Crystal, Case, Functional, Remark, O 1s core-level shift (CLS) from the mean O binding energy in the pristine film [eV]
low-density amorphous InGaZnO4 (5.53 g/cm³), "O atom (neighbours Ga at 1.82 Å (which has 4 O), Zn at 2.04 Å (5 O), In at 2.20 Å (5 O), Zn at 2.23 Å (3 O); 2.74 Å from the defect) at interstitial H (charge -1; as H on metal; nearest metals Zn at 1.6 Å, Zn at 2.0 Å, Zn at 2.6 Å, Ga at 3.1 Å and Ga at 3.2 Å)", LAK ΔSCF on r²SCAN geometries, "not checked against measurements; a learned potential made the glass; usually not the lowest form at this charge; without the cell's charged background, about 0.2 eV higher per unit of positive charge", -0.55